Calculated properties

| formula | space group | system | method | remark | result |
|---|---|---|---|---|---|
| CuAu-I ordered In<sub>0.5</sub>Ga<sub>0.5</sub>As | - | interstitial Au (Au<sub>i</sub>) diffusion, an ordered alloy, path: the lowest for long-range travel within one plane, charge +1 | DFT-r2SCAN | a rival form or path lies close; not checked against measurements | energy barrier to migration with the cell volume changed hydrostatically by -1.5% 0.451 eV; energy barrier to migration with the cell volume changed hydrostatically by +1.5% 0.522 eV; hopping barrier for (001) biaxial strain of -2% 0.380 eV; hopping barrier for (001) biaxial strain of +2% 0.580 eV; migration energy at -1% strain under uniaxial stress along [100] of the tetragonal cell, most favorable orientation 0.416 eV; migration energy at +1% strain under uniaxial stress along [100] of the tetragonal cell, most favorable orientation 0.463 eV |
| 4H-SiC | P6<sub>3</sub>mc, hexagonal | vacancy-mediated S diffusion on the Si sublattice, path: the lowest for long-range travel within one plane, charge +1 | DFT-r2SCAN | a rival form or path lies close; the supercell may bias an open shell's anisotropy; not checked against measurements | energy barrier to migration with the cell volume changed hydrostatically by -1.5% 5.924 eV; energy barrier to migration with the cell volume changed hydrostatically by +1.5% 5.594 eV; hopping barrier for (001) biaxial strain of +2% 5.247 eV; activation energy for migration in the most favorable orientation, uniaxially stressed along [100] to -1% strain 5.843 eV; activation energy for migration in the most favorable orientation, uniaxially stressed along [100] to +1% strain 5.647 eV |
| ZrSiO<sub>4</sub> | I4<sub>1</sub>/amd, tetragonal | interstitial Fe (Fe<sub>i</sub>) diffusion, path: the lowest for long-range travel along one line, charge +3 | DFT-r2SCAN | the supercell may bias an open shell's anisotropy; not checked against measurements | energy barrier to migration with the cell volume changed hydrostatically by -1.5% 0.344 eV; energy barrier to migration with the cell volume changed hydrostatically by +1.5% 0.303 eV; hopping barrier for (001) biaxial strain of -2% 0.421 eV; hopping barrier for (001) biaxial strain of +2% 0.231 eV; activation energy for migration in the most favorable orientation, uniaxially stressed along [100] to -1% strain 0.397 eV; activation energy for migration in the most favorable orientation, uniaxially stressed along [100] to +1% strain 0.352 eV |
| zinc blende GaAs | F-43m, cubic | vacancy-mediated Sc diffusion on the Ga sublattice, path: the lowest for long-range travel, charge -3 | DFT-r2SCAN | a rival form or path lies close; this method missed its lab check | energy barrier to migration with the cell volume changed hydrostatically by -1.5% 2.029 eV; energy barrier to migration with the cell volume changed hydrostatically by +1.5% 2.035 eV; lowest migration barrier over all orientations under -2% biaxial strain in the (001) plane 1.906 eV; lowest migration barrier over all orientations under +2% biaxial strain in the (001) plane 1.929 eV; activation energy for migration in the most favorable orientation, uniaxially stressed along [110] to -1% strain 1.980 eV; activation energy for migration in the most favorable orientation, uniaxially stressed along [110] to +1% strain 2.006 eV |
| rutile SnO<sub>2</sub> | - | interstitial vanadium diffusion, path: the lowest for long-range travel along one line, charge +3 | DFT-r2SCAN | the supercell may bias an open shell's anisotropy; not checked against measurements | energy barrier to migration with the cell volume changed hydrostatically by -1.5% 0.782 eV; energy barrier to migration with the cell volume changed hydrostatically by +1.5% 0.685 eV; hopping barrier for (001) biaxial strain of -2% 0.833 eV; hopping barrier for (001) biaxial strain of +2% 0.638 eV; activation energy for migration in the most favorable orientation, uniaxially stressed along [100] to -1% strain 0.817 eV; activation energy for migration in the most favorable orientation, uniaxially stressed along [100] to +1% strain 0.797 eV |